Computed values

RbCeS2 (space group R-3m), +2.4% strain along the [1-100] axis, no transverse cell relaxation by DFT (PBEsol) -> mean NN distance 2.965 Å, d_min(Rb–first shell) 3.339 Å, first-shell Rb bond distance (max.) 3.381 Å
SrCaAuGa (space group R3m), fixed SrCaRhGa cell by DFT (r2SCAN) -> mean NN distance 2.834 Å, average distance from the Au site to its 3 nearest neighbors 2.459 Å
CsKAuAs (space group Ama2), on the lattice of RbKAuAs by hybrid DFT (HSE06) -> mean NN distance 2.976 Å, average distance from the Cs site to its 15 nearest neighbors 3.815 Å
Hf2V3Ni (space group R-3m), fixed Ta2V3Ni cell by DFT (r2SCAN) -> mean NN distance 2.601 Å, average distance from the Hf site to its 16 nearest neighbors 2.939 Å
MnNi7 (space group Fm-3m), -2.25% (001) biaxial strain, out-of-plane dimension fixed by DFT (r2SCAN) -> mean NN distance 2.428 Å, d_min(Mn–first shell) 2.428 Å, first-shell Mn bond distance (max.) 2.456 Å
MgCd3Se4 (space group R3m), on the lattice of MgCd3S4 by DFT (r2SCAN) -> mean NN distance 2.511 Å, average distance from the Se site to its 4 nearest neighbors 2.523 Å
LuIr4Au (space group F-43m), fixed LuNi4Au cell by DFT (r2SCAN) -> mean NN distance 2.557 Å, average distance from the Ir site to its 6 nearest neighbors 2.420 Å
sphalerite ZnSe, +3% strain along the [111] axis, no transverse cell relaxation by DFT (r2SCAN) -> mean NN distance 2.471 Å, d_min(Zn–first shell) 2.471 Å, first-shell Zn bond distance (max.) 2.499 Å